r2SCAN+U run on Fe1 Mg3 Mo4 O24 Sr8 (space group C2/m, no. 12) finished: average Sr Bader charge = 1.64 e, average Mg Bader charge = 1.76 e, average Fe Bader charge = 1.59 e, average Mo Bader charge = 2.90 e, average O Bader charge = -1.32 e
r2SCAN meta-GGA run on TiSnS2 (space group P63/mmc) finished: average Ti Bader charge = 1.68 e, average Sn Bader charge = 0.45 e, average S Bader charge = -1.07 e
r2SCAN meta-GGA run on Au3 Bi1 Sn1 (space group P21/c, no. 14) finished: average Au Bader charge = -0.47 e, average Sn Bader charge = 0.78 e, average Bi Bader charge = 0.63 e
r2SCAN meta-GGA run on Ag5 Au1 F6 (space group C2/m, no. 12) finished: average Ag Bader charge = 0.73 e, average Au Bader charge = 0.60 e, average F Bader charge = -0.71 e
r2SCAN+rVV10 run on TlLuGeTe3 (space group P21/m) finished: average Tl Bader charge = 0.51 e, average Lu Bader charge = 1.79 e, average Ge Bader charge = 0.32 e, average Te Bader charge = -0.88 e
r2SCAN+U run on La1 Ni1 O3 (space group Pnma, no. 62) finished: average La Bader charge = 2.17 e, average Ni Bader charge = 1.44 e, average O Bader charge = -1.20 e
r2SCAN meta-GGA run on Ir1 Nb1 Sr1 (space group P4/nmm, no. 129) finished: average Sr Bader charge = 1.29 e, average Nb Bader charge = 1.08 e, average Ir Bader charge = -2.37 e
r2SCAN+rVV10 run on Ce1 Pa2 Rb3 Te6 (space group C2/m, no. 12) finished: average Rb Bader charge = 0.77 e, average Ce Bader charge = 1.63 e, average Pa Bader charge = 1.80 e, average Te Bader charge = -1.26 e
r2SCAN meta-GGA run on Al1 K1 O8 Pt3 (space group Cm, no. 8) finished: average K Bader charge = 0.88 e, average Pt Bader charge = 1.63 e, average Al Bader charge = 2.58 e, average O Bader charge = -1.04 e
r2SCAN+rVV10 run on Ba1 S2 Y1 (space group R3m, no. 160) finished: average Ba Bader charge = 1.19 e, average Y Bader charge = 1.88 e, average S Bader charge = -1.53 e
r2SCAN meta-GGA run on La1 P2 Pt7 Sb2 (space group I4/mmm, no. 139) finished: average La Bader charge = 1.56 e, average Pt Bader charge = -0.50 e, average Sb Bader charge = 0.64 e, average P Bader charge = 0.34 e
r2SCAN+rVV10 run on K3Ac2NpS6 (space group C2/m) finished: average K Bader charge = 0.81 e, average Ac Bader charge = 2.05 e, average Np Bader charge = 1.91 e, average S Bader charge = -1.40 e
r2SCAN meta-GGA run on Cu1 F6 Re1 (space group P-1, no. 2) finished: average Cu Bader charge = 1.37 e, average Re Bader charge = 2.65 e, average F Bader charge = -0.67 e
r2SCAN+rVV10 run on Cu1 Na2 P2 Rb3 (space group P63/mmc, no. 194) finished: average Rb Bader charge = 0.68 e, average Na Bader charge = 0.78 e, average Cu Bader charge = -0.20 e, average P Bader charge = -1.71 e
r2SCAN meta-GGA run on Ba4Pt2In3 (space group C2/m) finished: average Ba Bader charge = 1.03 e, average Pt Bader charge = -1.45 e, average In Bader charge = -0.40 e
r2SCAN+rVV10 run on Bi8 Te3 (space group R-3m, no. 166) finished: average Bi Bader charge = 0.20 e, average Te Bader charge = -0.54 e
r2SCAN+U run on Ca4 Fe1 Ga3 O10 (space group P21/c, no. 14) finished: average Ca Bader charge = 1.59 e, average Fe Bader charge = 1.90 e, average Ga Bader charge = 1.91 e, average O Bader charge = -1.40 e
r2SCAN meta-GGA run on KFe2Se3 (space group Cmcm) finished: average K Bader charge = 0.86 e, average Fe Bader charge = 0.86 e, average Se Bader charge = -0.86 e
r2SCAN+U run on perovskite KCuF3 (space group I4/mcm, no. 140) finished: average K Bader charge = 0.90 e, average Cu Bader charge = 1.43 e, average F Bader charge = -0.78 e
r2SCAN+rVV10 run on Bi2 K3 Te6 Y1 (space group C2/m, no. 12) finished: average K Bader charge = 0.79 e, average Y Bader charge = 1.88 e, average Bi Bader charge = 0.91 e, average Te Bader charge = -1.01 e
r2SCAN meta-GGA run on Cu1 Ge1 U1 (space group P-6m2, no. 187) finished: average U Bader charge = 1.51 e, average Cu Bader charge = -0.52 e, average Ge Bader charge = -0.99 e
r2SCAN+rVV10 run on Ac3 K4 Pu1 Te8 (space group R-3m, no. 166) finished: average K Bader charge = 0.80 e, average Ac Bader charge = 1.92 e, average Pu Bader charge = 1.66 e, average Te Bader charge = -1.33 e
r2SCAN meta-GGA run on Ge5 La2 Ru3 (space group Ibam, no. 72) finished: average La Bader charge = 1.52 e, average Ru Bader charge = -0.64 e, average Ge Bader charge = -0.22 e
r2SCAN meta-GGA run on C1 Ga1 Ru1 Y2 (space group P4/mmm, no. 123) finished: average Y Bader charge = 1.68 e, average Ru Bader charge = -0.56 e, average Ga Bader charge = -1.22 e, average C Bader charge = -1.59 e
r2SCAN meta-GGA run on Nb2 Sb1 Zr1 (space group Cmcm, no. 63) finished: average Zr Bader charge = 1.22 e, average Nb Bader charge = 0.19 e, average Sb Bader charge = -1.59 e
r2SCAN meta-GGA run on Ir4 Ni3 W2 (space group C2/m, no. 12) finished: average W Bader charge = 1.19 e, average Ni Bader charge = 0.04 e, average Ir Bader charge = -0.63 e
r2SCAN+rVV10 run on Br12 Mo1 Tl6 (space group P-1, no. 2) finished: average Tl Bader charge = 0.76 e, average Mo Bader charge = 1.60 e, average Br Bader charge = -0.51 e
r2SCAN meta-GGA run on Mg2 Ni1 Sn2 (space group I41/amd, no. 141) finished: average Mg Bader charge = 1.50 e, average Ni Bader charge = -1.15 e, average Sn Bader charge = -0.92 e
r2SCAN+rVV10 run on Cl4 Fr1 Tl3 (space group Cmmm, no. 65) finished: average Fr Bader charge = 0.86 e, average Tl Bader charge = 0.73 e, average Cl Bader charge = -0.76 e
r2SCAN meta-GGA run on CoRh4Ga5 (space group P4/mmm) finished: average Co Bader charge = -0.25 e, average Rh Bader charge = -0.68 e, average Ga Bader charge = 0.59 e
r2SCAN meta-GGA run on Ga3 In2 Sn1 (space group C2/c, no. 15) finished: average In Bader charge = 0.17 e, average Ga Bader charge = -0.12 e, average Sn Bader charge = 0.01 e
r2SCAN meta-GGA run on K2 Nb1 O4 Tl1 (space group Fmm2, no. 42) finished: average K Bader charge = 0.85 e, average Tl Bader charge = 0.71 e, average Nb Bader charge = 2.62 e, average O Bader charge = -1.26 e